Simulation summary

According to LAK on r2SCAN geometries, an O atom (bonded to 2 In, 1 Ga and 1 Zn at 1.80 to 2.47 Å) in a-InGaZnO₄ (cooling rate 3 K/ps) (pristine, quenched model 3) (remark: such values missed their lab check; a learned potential made the glass) has a NQCC C_Q for ¹⁷O of 1.86 MHz.